Simulation summary

gas-phase dissociative electron attachment e⁻ + AlMe3(PH3) → AlMe3⁻ + PH3 by PBE0-D3(BJ)//ωB97X-D3(BJ) (remark: not checked against measurements) => thermochemical threshold at 0 K 0.47 eV
gas-phase dissociative electron attachment e⁻ + RhCp(CO)(NCMe) → Rh(CO)(NCMe)⁻ + Cp, NCMe: acetonitrile by B2GP-PLYP-D3(BJ)//ωB97X-D3(BJ) (remark: not checked against measurements) => thermochemical threshold at 0 K 2.09 eV
e⁻ + C4H2 → [C2H]⁻ + C2H (DEA, gas phase), parent molecule: butadiyne by ωB97M-V//ωB97X-D3(BJ) (remark: not checked against measurements) => thermochemical threshold at 0 K 4.07 eV
the gas-phase dissociative ionization e⁻ + SiH(NCO) → Si(NCO) + H⁺ + 2 e⁻ by PBE0-D3(BJ)//ωB97X-D3(BJ) (remark: not checked against measurements) => thermochemical threshold at 0 K 16.57 eV
gas-phase dissociative electron attachment e⁻ + Ta(NtBu)(NMe2)3 → Ta(NMe2)3 + NtBu⁻ by PBE0-D3(BJ)//ωB97X-D3(BJ) (remark: not checked against measurements) => thermochemical threshold at 0 K 5.92 eV
dissociative ionization of gaseous WF(OH) into W(OH) + F⁺ + 2 e⁻ by electron impact by r2SCAN-D4//ωB97X-D3(BJ) (remark: not checked against measurements; a ground state's spin is unsure) => thermochemical threshold at 0 K 23.88 eV
gas-phase dissociative electron attachment e⁻ + PO(OMe) → PO + OCH3⁻ by PBE0-D3(BJ)//ωB97X-D3(BJ) (remark: not checked against measurements) => thermochemical threshold at 0 K 2.77 eV
the gas-phase ion-pair formation e⁻ + Hf(NMe2)(OH)3 → Hf(NMe2)(OH)2⁺ + OH⁻ + e⁻ by r2SCAN-D4//ωB97X-D3(BJ) (remark: not checked against measurements) => thermochemical threshold at 0 K 9.87 eV